## Li17Zr9N17 (#8), neutral Vac_N
r2SCAN results
change of the net moment by a vacancy: 1 μB

## Ir3Si2 (#164), neutral Vac_Ir
r2SCAN results
change of the net moment by a vacancy: 0.00 μB

## Mg2RhB6 (#55), neutral Vac_Mg
r2SCAN results
change of the net moment by a vacancy: 0.00 μB

## Ag8Ru8O27 (#1), neutral Vac_O
r2SCAN results
change of the net moment by a vacancy: 0.72 μB

## Sr3Ca4Cd4Sb4Te5 (#166), neutral Vac_Te
r²SCAN+rVV10 results
change of the net moment by a vacancy: 0.00 μB

## Tl3Sc5O12 (R3), neutral O vacancy
r2SCAN results
change of the net moment by a vacancy: 0.00 μB

## NaBTeO5 (#33), neutral Vac_O
r2SCAN results
change of the net moment by a vacancy: 0.00 μB

## ZnSc2Se4 (#62), neutral Vac_Se
r2SCAN results
change of the net moment by a vacancy: 0.00 μB

## SmAg2In (Fm-3m), neutral Sm vacancy
r2SCAN results
remark: 4f moments left out
change of the net moment by a vacancy: 0.00 μB

## VNiPt2 (#139), neutral Va_Ni
r2SCAN results
change of the net moment by a vacancy: 0.47 μB

## BeThN2 (P21), neutral N vacancy
r²SCANh results
change of the net moment by a vacancy: 1 μB

## CoAl2O4 (Fd-3m), neutral O vacancy
r²SCAN+U results
change of the net moment by a vacancy: 0.00 μB

## Ca2HfZrO6 (#146), neutral Vac_O
r2SCAN results
change of the net moment by a vacancy: 0.00 μB

## CaZnOS (#186), neutral Vac_O
r2SCAN results
change of the net moment by a vacancy: 0.00 μB

## LiMgAlS3 (#9), neutral Vac_Mg
r2SCAN results
change of the net moment by a vacancy: 2 μB

## Zr3GeO8 (#121), neutral Vac_O
r2SCAN results
change of the net moment by a vacancy: 0.00 μB